Computed values

At the DFT (PBEsol) level, the band of the rock of CH3 bonded to N (the 2nd highest in wavenumber of 3 such; 2 modes per cell) at the reacting site before the step N-Hf(NH2)(NMe2)2* + NH3 → N-Hf(NH2)2(NMe2)* + HNMe2 (earlier: Hf(NMe2)4 binds at N-H and loses NMe2 as HNMe2, then NH3 replaces the grafted group's NMe2 with NH2, releasing HNMe2) on β-Si3N4(0001) with 6.0 NH2 and 6.0 NH per nm² (1.5 nm² cell) (remark: not checked against measurements; rough, from few k-points) shows an integrated IR absorption intensity per cell, summed over both in-plane polarisations of 11 km/mol.
According to transition-state theory with Eckart tunneling on PBE0-D3(BJ)//ωB97X-D3(BJ), the gas-phase protonolysis of (MeCp)Rh(chd) by CH₃OH, giving Rh(CH₃O)(chd) and MeCpH (MeCpH: 1-methylcyclopentadiene, chd: 1,3-cyclohexadiene) (remark: the same calculation in ωB97M-V missed its lab check on rates) has a base-10 logarithm of the limiting high-pressure rate constant k∞ in cm³ molecule⁻¹ s⁻¹ at 100 °C of -32.3, a base-10 logarithm of the limiting high-pressure rate constant k∞ in cm³ molecule⁻¹ s⁻¹ at 200 °C of -27.9, a base-10 logarithm of the limiting high-pressure rate constant k∞ in cm³ molecule⁻¹ s⁻¹ at 300 °C of -25.4 and a base-10 logarithm of the limiting high-pressure rate constant k∞ in cm³ molecule⁻¹ s⁻¹ at 400 °C of -23.6.